Simulation summary

- Ni₃SrGe₂ [P6₃/mmc, no. 194]: r2SCAN meta-GGA C_abs/V of a small sphere in water (400–700 nm) 26 μm²/μm³, C_abs/V of a small sphere in water (700–1350 nm) 5.6 μm²/μm³
- Sc₂Se [P-3m1, no. 164]: r2SCAN meta-GGA C_abs/V of a small sphere in water (400–700 nm) 19 μm²/μm³, C_abs/V of a small sphere in water (700–1350 nm) 8.3 μm²/μm³
- Ga₂ZnNi₅ [I4/mmm, no. 139]: r2SCAN meta-GGA C_abs/V of a small sphere in water (400–700 nm) 23 μm²/μm³, C_abs/V of a small sphere in water (700–1350 nm) 5.6 μm²/μm³
- Sn₄PtIr₃Ba₂ [P-4m2, no. 115]: r2SCAN meta-GGA C_abs/V of a small sphere in water (400–700 nm) 26 μm²/μm³, C_abs/V of a small sphere in water (700–1350 nm) 6.7 μm²/μm³